the surface reaction AlH(Me-amd)(ads) → AlH(ads) + Me-amd(ads) on Al/Sc-terminated Al3Sc(111) (Me-amd: N,N'-dimethylacetamidinate) was studied in rev-vdW-DF2 (remark: DFT didn't follow the whole path), where its length of the breaking Al-N bond in the transition state equals 2.00 Å, its TS imaginary mode frequency with a frozen slab (absolute value) equals 120 cm⁻¹, its net adsorbate charge at the transition state from Bader analysis equals -0.65 e and its ΔZPE‡ (forward) equals -0.02 eV.
Within rev-vdW-DF2, the reaction Al(iPr-amd)I* → AlI* + iPr-amd* on Al/Co-terminated CoAl(110) (iPr-amd: N,N'-diisopropylacetamidinate) (remark: the program warned about an electronic state; the barrier may be far too high, as the path may not begin at the reactant's lowest pose) is found to have a length of the breaking Al-N bond in the transition state of 2.58 Å, a TS imaginary mode frequency with a frozen slab (absolute value) of 139 cm⁻¹, a net adsorbate charge at the transition state from Bader analysis of 0.00 e and a ΔZPE‡ (forward) of -0.05 eV.
ligand dissociation (Al(N(CH3)2)3Cl* → Al(N(CH3)2)2Cl* + N(CH3)2*) on the Al termination of Al3Ti(110) was studied in rev-vdW-DF2, where its length of the breaking Al-N bond in the transition state equals 2.88 Å, its TS imaginary mode frequency with a frozen slab (absolute value) equals 73 cm⁻¹, its net adsorbate charge at the transition state from Bader analysis equals -1.63 e and its ΔZPE‡ (forward) equals -0.07 eV.
the surface step AlH(N(CH3)3)* → AlH* + N(CH3)3* on the Al/Ni-terminated NiAl(110) surface was studied in rev-vdW-DF2, where its length of the breaking Al-N bond in the transition state equals 3.53 Å, its TS imaginary mode frequency with a frozen slab (absolute value) equals 49 cm⁻¹, its net adsorbate charge at the transition state from Bader analysis equals 0.77 e and its ΔZPE‡ (forward) equals -0.06 eV.